Calculated properties

- B-doped InGaZnO4 (R3m, 11.1% of Ga sites substituted, 1.4×10²¹ cm⁻³), crystalline, separate Ga and Zn layers, periodic dopants (q = 0, site sym. m), undoped r2SCAN cell, w/o SOC: r2SCAN (remark: not checked against measurements; another form is close in energy, and other methods may prefer it; the valence band edge is ill-defined) computed mean energy of the impurity band in the gap (above the valence band edge) 0.20 eV, computed bottom of the impurity band in the gap (above the valence band edge) 0.11 eV, computed top of the impurity band in the gap (above the valence band edge) 0.30 eV, filling of the impurity band in the gap 100 %, share on B of the impurity band in the gap 0.0 %, share on B's neighbors of the impurity band in the gap 30 %
- rutile GeO2:Ti (P42/mnm) with Ti_Ge on 4.17% of Ge sites, 1.5×10²¹ cm⁻³, periodic dopants in charge state q = 0, undoped lattice parameters from r2SCAN, w/o SOC: TASK on r²SCAN geometries (remark: not checked against measurements) computed mean energy of the impurity band in the gap (above the valence band edge) 3.14 eV, computed bottom of the impurity band in the gap (above the valence band edge) 3.12 eV, computed top of the impurity band in the gap (above the valence band edge) 3.14 eV, filling of the impurity band in the gap 0.0 %, share on Ti of the impurity band in the gap 87 %, share on Ti's neighbors of the impurity band in the gap 2 %
- carbon-doped 2H-MoSe2 (P63/mmc) at a doping level of 6.7×10²⁰ atoms/cm³ (2.08% Se-site substitution), layered bulk, neutral dopants in a periodic supercell, undoped r2SCAN+rVV10 lattice parameters, without SOC: r²SCAN on r²SCAN+rVV10 geometries (remark: not checked against measurements) computed mean energy of the impurity band in the gap (above the valence band edge) 0.76 eV, computed bottom of the impurity band in the gap (above the valence band edge) 0.73 eV, computed top of the impurity band in the gap (above the valence band edge) 0.81 eV, filling of the impurity band in the gap 0.0 %, share on C of the impurity band in the gap 15 %, share on C's neighbors of the impurity band in the gap 11 %
- Sb-substituted Zn2SnO4 (P4122) (3.12% Zn-site substitution, [Sb] = 7.7×10²⁰ cm⁻³), neutral dopants periodically arranged on sites of symmetry 2 with 4-fold oxygen coordination, undoped lattice constants from r2SCAN, SOC omitted: r2SCAN (remark: not checked against measurements) computed mean energy of the impurity band in the gap (above the valence band edge) 0.96 eV, computed bottom of the impurity band in the gap (above the valence band edge) 0.71 eV, computed top of the impurity band in the gap (above the valence band edge) 1.02 eV, filling of the impurity band in the gap 100 %, share on Sb of the impurity band in the gap 27 %, share on Sb's neighbors of the impurity band in the gap 47 %
- C-doped GaAlAs2 (P-4m2, 3.12% of Ga sites substituted, 3.4×10²⁰ cm⁻³), neutral dopants arranged periodically in an ordered alloy, fixed undoped r2SCAN cell, without spin-orbit interaction: r2SCAN (remark: not checked against measurements) computed mean energy of the impurity band in the gap (above the valence band edge) 1.06 eV, computed bottom of the impurity band in the gap (above the valence band edge) 0.62 eV, computed top of the impurity band in the gap (above the valence band edge) 1.18 eV, filling of the impurity band in the gap 50 %, share on C of the impurity band in the gap 20 %, share on C's neighbors of the impurity band in the gap 34 %
- 4H-SiC (P63mc) doped with sulfur to 3.0×10²¹ cm⁻³ (6.25% of the silicon sites), ordered neutral k-site dopants, 4 C neighbors, undoped-host lattice (r2SCAN), site sym. m, w/o SOC: HSE06 on r²SCAN geometries (remark: not checked against measurements) computed mean energy of the impurity band in the gap (above the valence band edge) 1.51 eV, computed bottom of the impurity band in the gap (above the valence band edge) 0.47 eV, computed top of the impurity band in the gap (above the valence band edge) 2.04 eV, filling of the impurity band in the gap 100 %, share on S of the impurity band in the gap 27 %, share on S's neighbors of the impurity band in the gap 44 %
- ZnO:P (P63mc, [P] = 2.6×10²¹ cm⁻³, 6.25% of Zn sites), periodic neutral doping, host r2SCAN lattice, single mirror plane at the site, without spin-orbit coupling: r2SCAN (remark: not checked against measurements) computed mean energy of the impurity band in the gap (above the valence band edge) 0.09 eV, computed bottom of the impurity band in the gap (above the valence band edge) -0.10 eV, computed top of the impurity band in the gap (above the valence band edge) 0.19 eV, filling of the impurity band in the gap 100 %, share on P of the impurity band in the gap 25 %, share on P's neighbors of the impurity band in the gap 44 %
- ZnO (P63mc) with Ge on 6.25% of the Zn sites (2.6×10²¹ cm⁻³), periodic array of neutral dopants, at the undoped r2SCAN lattice, site symmetry m, no spin-orbit coupling: TASK on r²SCAN geometries (remark: not checked against measurements) computed mean energy of the impurity band in the gap (above the valence band edge) 0.88 eV, computed bottom of the impurity band in the gap (above the valence band edge) 0.47 eV, computed top of the impurity band in the gap (above the valence band edge) 0.97 eV, filling of the impurity band in the gap 100 %, share on Ge of the impurity band in the gap 27 %, share on Ge's neighbors of the impurity band in the gap 51 %